Q: What does HSE06 give for O on N's site next to interstitial H in wurtzite GaN (P63mc) (net spin 0 μB at charge +2 and 1 μB at charge +1, in a metastable form at charge +2) (remark: one charge is never the lowest (negative U); the pair isn't bound at some charges)?
A: The ΔQ (+2/+1) is 3.88 amu^½ Å and the peak atomic displacement for the +2/+1 charge-state pair is 0.40 Å.

Task: estimate the HSE06 result for a N atom occupying an O lattice site in cubic Y<sub>2</sub>O<sub>3</sub> (net magnetization 2 μB (q = +3), 1 μB (q = +2)) (remark: it has rearranged away from the named sites; one charge is never the lowest (negative U)).
Answer: ΔQ (+3/+2) 2.51 amu^½ Å and peak atomic displacement for the +3/+2 charge-state pair 0.17 Å

Task: estimate the HISS result for a Tc atom occupying a Si lattice site in beta-Si<sub>3</sub>N<sub>4</sub> (N↑ − N↓ equivalent to 2 μB at q = -3 and 3 μB at q = -4, higher-lying local minimum at q = -3) (remark: one charge is never the lowest (negative U); an unsure charge correction).
Answer: ΔQ (-3/-4) 4.83 amu^½ Å and peak atomic displacement for the -3/-4 charge-state pair 0.79 Å

Task: estimate the HSE06 result for H_i near the Al<sub>2</sub>SiO<sub>5</sub>/GaN(0001) interface (N-face (000-1) GaN against a-Al<sub>2</sub>SiO<sub>5</sub>, interface 2, 2.8 Å into the amorphous side, neighbours 1 O (charge +1) or 1 Al (charge -1)) (remark: one site in one model; one charge is only metastable; its depth differs with its charge; this method missed its lab check; includes rebonding).
Answer: ΔQ (+1/-1) 15.7 amu^½ Å

Task: estimate the DD-r²SCAN result for Ge on Si's site next to a vacancy of C in 4H-SiC (P63mc) (on the hexagonal site of Si and the quasi-cubic site of C, net spin 1 μB at charge -1 and 0 μB at charge -2).
Answer: ΔQ (-1/-2) 2.77 amu^½ Å and peak atomic displacement for the -1/-2 charge-state pair 0.37 Å

Task: estimate the HISS result for a Se atom occupying an O lattice site in ZnO (net magnetization 0 μB (q = +2), 1 μB (q = +1)).
Answer: ΔQ (+2/+1) 8.98 amu^½ Å and peak atomic displacement for the +2/+1 charge-state pair 0.98 Å

Task: estimate the DD-r²SCAN result for a Sb atom occupying a N lattice site in AlN (net magnetization 1 μB (q = +1), 0 μB (q = 0)).
Answer: ΔQ (+1/0) 1.54 amu^½ Å and peak atomic displacement for the +1/0 charge-state pair 0.20 Å

Q: What does DD-r²SCAN give for an Ir atom occupying a Ga lattice site in GaAs (net magnetization 0 μB (q = +2), 1 μB (q = +1))?
A: The ΔQ (+2/+1) is 2.37 amu^½ Å and the peak atomic displacement for the +2/+1 charge-state pair is 0.10 Å.

Q: What does r2SCAN give for an As atom occupying a Si lattice site paired with an Al atom occupying a Si lattice site in α-quartz SiO<sub>2</sub> (P3<sub>2</sub>21) (net magnetization 0 μB (q = 0), 1 μB (q = -1)) (remark: one charge is never the lowest (negative U))?
A: The ΔQ (0/-1) is 4.85 amu^½ Å and the peak atomic displacement for the 0/-1 charge-state pair is 0.58 Å.

Q: What does HISS give for a vacancy of O in cubic Sc2O3 (Ia-3) (net spin 0 μB at charge 0 and 1 μB at charge -1)?
A: The ΔQ (0/-1) is 1.50 amu^½ Å and the peak atomic displacement for the 0/-1 charge-state pair is 0.12 Å.

Task: estimate the HSE06 result for Hf on Si's site near the interface of monoclinic HfO2(001) on amorphous SiO2 (1.6 Å into the amorphous SiO2 from interface 2, at a site bonded to 4 O) (remark: one site in one model; one charge is only metastable; includes a wider rearrangement of the stack; its depth differs with its charge; this method missed its lab check; includes rebonding).
Answer: ΔQ (+1/0) 26.2 amu^½ Å

Task: estimate the DD-r²SCAN result for a vanadium atom occupying a Ti lattice site in rutile (TiO<sub>2</sub>) (net magnetization 1 μB (q = 0), 2 μB (q = -1)) (remark: depends on the cell's size).
Answer: ΔQ (0/-1) 3.34 amu^½ Å and peak atomic displacement for the 0/-1 charge-state pair 0.19 Å